{"formula": "ZrTiN(100) surface", "sg": "Pmn21", "case": "thickness t = 4.7 Å", "xc": "DFT-PBE", "work function [eV]": 3.33}
{"formula": "Zr3Al", "case": "(111)-cut slab, approximately 8 Å thick", "xc": "DFT-PBEsol", "work function [eV]": 4.09}